[DFT-PBEsol] α-cristobalite SiO2(101) surface with 4.9 single silanol groups per nm², band of the rock of CH3 bonded to Si (mixed with the antisymmetric Si-C stretch of CH3 bonded to Si; the 2nd highest in wavenumber of 3 such; 2 modes per cell) at the reacting site before the step O-SiMe3* + SiH2Cl2 → O-SiH2Cl* + SiMe3Cl (earlier: SiMe3(NMe2) binds at O-H and loses NMe2 as HNMe2), supercell cross-section 1.6 nm² (remark: not checked against measurements): integrated IR absorption intensity per cell, polarised along the surface normal = 0.1 km/mol